Compound; Symmetry; Case; Functional; Remark; Result; measured
Zn4AsP7; P1; -; B1WC; doubtful: it includes the strain energy of another functional's geometry; E_mix (ref. ZnP2 and ZnAs2, both Pna21) 10.67 meV per atom; -
K2NaGaI4; P2/m, No. 10; Se replacing I (SeI) (next to 2 Ga, 3 K and 1 Na), Se doping level: 25%; DFT-HSE06; doubtful; "total spin moment per cell 0.333 μB; largest single-site spin moment (m_max) 0.117 μB"; -
MoMnGaC; P-3m1, No. 164; (11-20) face, film thickness 7.4 Å; PET-OMat-S (machine-learned potential); -; surface energy per unit area 2.0 J m-2; -
CaMg5Se6; C2/m, No. 12; -; DFT-HSE06; -; shortest interatomic distance 2.665 Å; -
NaCl-type InSe; -; Gd replacing In (GdIn), 1 in every 16 substituted; HSE03; -; "total spin moment per cell 7.386 μB; largest single-site spin moment (m_max) 6.898 μB"; -
ScPtCu; I4mm, No. 107; -; DFT-HSE06; doubtful: it includes the strain energy of another functional's geometry; ΔE_f -0.9 eV/atom; -
WC-type NbN; P-6m2, No. 187; Au replacing Nb (AuNb), 1 in every 27 substituted; DFT-r2SCAN; doubtful: the average over energy may be far from the value at the Fermi level itself, and can even change the other way; near-Fermi-level density of states (DOS, window half-width ≈ 0.4 eV) 0.117 states/eV per atom; -
PtAgCu2; I4/mmm, No. 139; (100) face, film thickness 8.0 Å; MACE-MPA-0 (machine-learned potential); -; surface energy per unit area 1.2 J m-2; -
WReS3Se; Cm, No. 8; two-dimensional crystal, 1-layer; HISS+SOC; doubtful; workfunction 4.3 eV; -
stannite Cu2ZnGeS4; I-42m; Ti substituting for Ge, 1 in 4; DFT-HSE06; -; "theoretical maximum gap around the Fermi energy 1.750 eV; theoretical electronic gap between occupied and empty levels 1.750 eV"; undoped Cu2ZnGeS4 (stannite, I-42m): band gap 2.25 eV (300 K, direct)
Ir5Co; P-62m, No. 189; (10-10) face, film thickness 16.1 Å; DFT-PBEsol; not the ground state; workfunction 5.1 eV; -
CuGe3As4; Pmn2_1, No. 31; -; DFT-PBEsol; -; near-Fermi-level density of states (DOS, window half-width ≈ 0.4 eV) 0.308 states/eV per atom; -